Calculated properties

HgAt2 (I-42d)
functional: DFT (PBEsol)
minimum optical phonon frequency ω_min at the Γ point (imaginary modes negative): 17.95 1/cm

Cu2InAlO4 (P2/m)
functional: DFT (PBEsol)
minimum optical phonon frequency ω_min at the Γ point (imaginary modes negative): 53.83 1/cm

NbCu2Co (P4/mmm)
functional: HSE06 hybrid DFT
minimum optical phonon frequency ω_min at the Γ point (imaginary modes negative): 102.6 1/cm

tetragonal SnTiO3 (P4mm)
functional: SevenNet-l3i5+D3(BJ) (machine-learned potential)
minimum optical phonon frequency ω_min at the Γ point (imaginary modes negative): 63.67 1/cm

RbLiGeF6 (P312)
functional: SevenNet-l3i5 (machine-learned potential)
minimum optical phonon frequency ω_min at the Γ point (imaginary modes negative): 68.51 1/cm

Co6GaAl5 (Cmmm)
functional: SevenNet-0 (machine-learned potential)
minimum optical phonon frequency ω_min at the Γ point (imaginary modes negative): 101.3 1/cm

PaRu2In (Fm-3m), (001) biaxial strain, ε = -0.8%
functional: PET-MAD-S 1.6 (machine-learned potential)
minimum optical phonon frequency ω_min at the Γ point (imaginary modes negative): 104.6 1/cm

Nb2TaAu2 (I4/mmm)
functional: DFT (PBEsol)
minimum optical phonon frequency ω_min at the Γ point (imaginary modes negative): 99.01 1/cm

CdZn3S2Te2 (R3m)
functional: SevenNet-0 (machine-learned potential)
minimum optical phonon frequency ω_min at the Γ point (imaginary modes negative): 17.02 1/cm

Nb2WTiO8 (Cmmm)
functional: SevenNet-0 (machine-learned potential)
minimum optical phonon frequency ω_min at the Γ point (imaginary modes negative): -55.06 1/cm

Mn3Ni7 (C2/m)
functional: DFT (PBEsol)
remark: not the ground state
minimum optical phonon frequency ω_min at the Γ point (imaginary modes negative): 125.6 1/cm

Ag4Au5Pd (P2/m)
functional: EAM (force field)
minimum optical phonon frequency ω_min at the Γ point (imaginary modes negative): 49.31 1/cm